Calculated properties

Q: What does RPBE ΔSCF on r²SCAN+rVV10 geometries give for a surface Al atom (bonded to 6 Ru and 4 Al, and to Cl of the adsorbate; level with the adsorbate-free surface's top heavy atom; one of 2 alike) beside reacted SnCl4 (split into Cl2Sn (on Ru) and 2 × Cl (on Al and Ru)) on bare (110) face of RuAl (areal coverage of 1.00 per square nanometer) (remark: its lab check passed, but had no case like this; its calibration, in a metal, may not carry over; other products may be lower)?
A: The Al 2p3/2 core-level binding energy relative to EF (calibrated against one experimental peak) is 72.38 eV.

Q: What does harmonic transition-state theory on optB88-vdW//rev-vdW-DF2 give for the elementary step AlI₄* + * → AlI₃* + I* on θ-CuAl₂(001) with Al termination (remark: the same calculation in rev-vdW-DF2 missed its lab check on barriers)?
A: The log10 of the backward rate constant in site⁻¹ s⁻¹ at 300 °C and unit coverages is 11.6.

Task: estimate the r²SCAN result for a Zn atom (bonded to 4 O; 3.76 Å from the defect) at an O vacancy (charge +2; the missing O was bonded to 4 Zn; nearest metals Zn at 1.9 Å, Zn at 2.4 Å, Zn at 2.7 Å, Zn at 2.8 Å and Ga at 3.1 Å) in amorphous oxide of Ga and Zn in the atomic ratio 1:5 (remark: not checked against measurements; a learned potential made the glass; includes a lasting rearrangement of the glass; without the cell's charged background, about 0.2 eV higher per unit of positive charge; with the core hole its sign may differ).
Answer: initial-state Zn 1s core-level binding energy shift relative to the Zn average in the defect-free film -0.20 eV and defect-induced initial-state shift in the Zn 1s binding energy of the same atom 0.04 eV

Q: What does r²SCAN molecular dynamics give for the recoil ejection of O from the surface of NiO(100) surface without adsorbates (outermost surface O, 5-fold coordinated to Ni, kicked straight out along the normal, lateral cell area 1.38 nm², 0 K) (remark: not checked against measurements; from the kinematics of one elastic head-on hit from behind, so not a sputtering threshold)?
A: The He ion energy at which the maximum energy transfer equals the threshold recoil energy is 11.3 eV, the Ne ion energy at which the maximum energy transfer equals the threshold recoil energy is 7.36 eV, the Ar ion energy at which the maximum energy transfer equals the threshold recoil energy is 8.90 eV, the Kr ion energy at which the maximum energy transfer equals the threshold recoil energy is 13.5 eV, the Xe ion energy at which the maximum energy transfer equals the threshold recoil energy is 18.8 eV and the threshold incident electron energy Eth for knock-on ejection is 50.5 keV.

Task: estimate the transition-state theory on r²SCAN+rVV10 result for tricarbonyl(trimethylenemethane)ruthenium adsorbed on a full inhibitor layer of trimethoxy(propyl)silane (bound by Si(nPr)(OMe)3 + H* → SiC5H13O2* + CH4O; 2.0 per nm²) on amorphous TiO₂ surface with an OH density of 4.1 nm⁻² (surface cell area 1.46 nm², p = 10 Pa) (remark: not checked against measurements; one patch of a glass that a learned potential made; with estimated vibrations).
Answer: log₁₀ of the equilibrium fractional surface coverage of the undissociated molecule at 250 °C, reactions excluded -8.1

Q: What does rev-vdW-DF2 give for a cyclo[CH(CH₂CH₃)CH₂CH₂CH₂CH₂] adsorbate on IrSi(011) with Si termination (axes b < a < c)?
A: The maximum C–C bond distance in the adsorbate is 1.55 Å.

Q: What does transition-state theory on r²SCAN+rVV10 give for MoCl5 adsorbed on a full inhibitor layer of methanesulfonic acid (bound by MeSO3H → CH3SO3* + ½ H2; 5.9 per nm²) on bare Mo(110) slab (A = 1.54 nm² per cell) (remark: not checked against measurements; each molecule is taken to wait as the bound ion; the adsorbed precursor is ionized, so this holds only at about one per cell; with estimated vibrations)?
A: The Arrhenius Ea for molecular desorption at 400 °C is 1.37 eV, the log10 of the prefactor of molecular desorption in s⁻¹ at 400 °C is 16.8, the log10(k_des/s⁻¹) for molecular desorption at 250 °C is 3.6, the log10(k_des/s⁻¹) for molecular desorption at 400 °C is 6.6 and the log10(k_des/s⁻¹) for molecular desorption at 550 °C is 8.4.

Q: What does PBEsol give for an ordered alloy with Te on 1 of 16 Si sites in Si (#227) (neutral Si₁₅Te supercell, space group F-43m, (111)[11-2] shear, all other stress components relaxed) (remark: not checked against measurements; another distortion may set in much earlier; the structure may change to another form before the highest stress; the pure host may fail in another way; the functionals may not fail in the same way; earlier instabilities weren't tested)?
A: The ideal shear strength change (τ_alloy − τ_host)/τ_host is -58.9 %.